First-principles data

r²SCAN+rVV10 run on Al0.75Sc0.25N (wurtzite), O content 6.25% of anion sites, compensating cation vacancies 2.08% of cation sites, biaxially strained (+1%) (0001) film, single Al35Sc12N45O3 SQS, coherent polarization reversal through the layered hexagonal phase (remark: this method missed its lab check; real films switch at far lower fields) finished: intrinsic switching field from the maximum slope of the energy path, forward = 23.8 MV/cm, Ec,int from the path's maximum slope, backward direction = 22.2 MV/cm
HSE06 run on 4H-carborundum, defect pair of a Sc dopant on a Si site and a Cl dopant on a C site, energetically preferred configuration in each charge state (remark: not checked against measurements) finished: lowest eigenvalue of the elastic dipole tensor in charge state 0 (positive for lattice expansion) = 16.2 eV, middle principal value of the elastic dipole tensor Pij at q = 0 (positive = expands the crystal) = 35.5 eV, elastic dipole tensor, max. principal value (q = 0, > 0 for expansion) = 39.1 eV
LAK on r²SCAN geometries run on Ga2O3 with an amorphous structure, Ga atom (neighbours O at 1.87, 1.88, 2.00 and 2.08 Å; H at 1.77 Å; nearest metal Ga at 2.87 Å; 1.77 Å from the defect) at an O vacancy holding two H (charge +2; as one H on metal and a hydroxyl; the missing O was bonded to 3 Ga; nearest metals Ga at 1.8 Å, Ga at 1.8 Å, Ga at 2.3 Å, Ga at 2.9 Å and Ga at 3.3 Å) (remark: such values missed their lab check; a learned potential made the glass) finished: NQCC C_Q for Ga-71 = -14.9 MHz, asymmetry parameter of the nuclear quadrupole interaction = 0.73
HSE06 run on Se substituted for the threefold N of a dangling bond backed by two Si and one Ga, near the interface of Si3N4 with the polar faces of Al0.25Ga0.75N, a-Si3N4, 1.3 Å from interface 1 on metal-polar Al0.25Ga0.75N(0001) (remark: one site in one model; the defect moves or rebonds away from this site) finished: total spin magnetisation in charge state +2 = 0.00 Bohr magnetons, minimum bond length at the Se atom (Se–N bond), charge state +2 = 1.927 Å, net atomic charge on the Se atom from IAO population analysis, charge state +2 = 0.26 e
a collision-limit estimate on PBE0-D3(BJ) run on the gas-phase reaction Ti(OMe)3(OSiMe3) → Ti(OMe)3 + OSiMe3 (remark: not checked against measurements) finished: log10 of the upper-bound first-order rate constant (s⁻¹) in the high-pressure limit at 200 °C = -30.1, log10 of the upper-bound first-order rate constant (s⁻¹) in the high-pressure limit at 300 °C = -21.3, log10 of the upper-bound first-order rate constant (s⁻¹) in the high-pressure limit at 400 °C = -15.1
RPBE ΔSCF on r²SCAN+rVV10 geometries run on pristine Ru(0001), N atom (bonded to C and W, and to 2 Ru of the surface) of intact adsorbed W(NtBu)2(NMe2)2, adsorbate coverage of 0.63 per nm² (remark: its lab check passed, but had no case like this; partly dissociated, with a bond stretched by over 18%; at best metastable, as a reacted form is lower) finished: BE(N 1s) relative to the Fermi edge with single-line experimental calibration = 397.18 eV
RPBE//rev-vdW-DF2 run on reaction SiH3CH3* → CH3* + SiH3* on Si-terminated PtSi(011) (axes b < a < c) precovered with 4.4 PF3 per nm², A = 1.58 nm² (remark: not checked against measurements; the layer rearranges into a lower form than its reference; an adsorbed state may be short-lived; the search may have missed a lower arrangement of the layer) finished: ΔE_rxn (species adsorbed separately) = -0.49 eV
r²SCAN+rVV10 run on slab model of the cubic HfO2 (100) surface (Fm-3m, free-standing, 6 cation layers), H2O adsorbed on both faces, 2 per 25 Å² on each (remark: not checked against measurements; the film left that phase as it relaxed, and what it became depends on the search; sensitive to the arrangement of H) finished: magnitude of the vacuum-level step across the film = 1.23 eV
transition-state theory on RPBE//r²SCAN+rVV10 run on (2×1) Si0.5Ge0.5(100) with one chlorine atom chemisorbed on each atom of the surface dimers, etch step (*Si)2SiCl2 + Cl2(g) → (*Si)SiCl3 + *SiCl (Cl2 breaking the Si-Si back bond; once the site has reacted with 1 Cl2), initial coordination shell of Si: two Cl at 2.04 and 2.06 Å, two Si at 2.33 and 2.33 Å, rupture of the 2.33 Å bond, supercell area 1.22 nm² (remark: r2SCAN+rVV10 missed its lab check on barriers; a higher saddle may lie on the way; a lower path may exist; includes the strain of a crowded layer; one random arrangement of the alloy) finished: log₁₀ of the barrier-crossing rate (s⁻¹ per free site) from the gas phase at 25 °C and 1 Torr = -27.0, log₁₀ of the barrier-crossing rate (s⁻¹ per free site) from the gas phase at 250 °C and 1 Torr = -14.4, log₁₀ of the barrier-crossing rate (s⁻¹ per free site) from the gas phase at 600 °C and 1 Torr = -7.6
r²SCAN+rVV10 run on CHF3 on clean Pt(111), intact molecule, surface coverage 0.94 nm^-2 finished: Bader charge on the adsorbate (net, positive for electron loss) = -0.03 e, ΔWF on adsorption = 0.17 eV
rev-vdW-DF2 run on Mo(CH2CHCHCH2)3(ads) → Mo(CH2CHCHCH2)2(CH2CHCHCH)(ads) + H(ads) on Mo(110) at a NH precoverage of 9.1 nm⁻², A = 1.75 nm² (remark: this method missed its lab check on clean surfaces' barriers; the layer has a lower arrangement that the search missed; the barrier may be too low, as DFT didn't follow the whole path; any barrier to entering the layer is left out) finished: saddle-point energy with respect to the gaseous reactant = -0.46 eV
r2SCAN run on amorphous InGaZnO_x (In/Ga/Zn molar ratio 3/2/1), Ga atom (bonded to 5 O; 3.94 Å from the defect) at interstitial H (charge -1; as H on metal; nearest metals In at 1.8 Å, Ga at 1.9 Å, Ga at 2.3 Å, In at 2.6 Å and Ga at 3.7 Å) (remark: such values missed their lab check; a learned potential made the glass; usually not the lowest form at this charge; includes a lasting rearrangement of the glass; the sign means little, as η is near 1) finished: NQCC C_Q for Ga-71 = -10.7 MHz, asymmetry parameter of the nuclear quadrupole interaction = 0.97